Computed values

InGaZnO₄ (amorphous, low density, 5.53 g/cm³), O atom (bonded to 1 In and 2 Ga; 2.55 Å from the defect) at an O vacancy (charge 0; the missing O was bonded to 2 Ga and 2 Zn; nearest metals Ga at 1.2 Å, Zn at 1.8 Å, Zn at 1.9 Å, Ga at 2.6 Å and Ga at 2.9 Å) by HSE06 on r2SCAN geometries (remark: such values missed their lab check; a learned potential made the glass) => ¹⁷O quadrupole coupling C_Q (eQV_zz/h) 5.17 MHz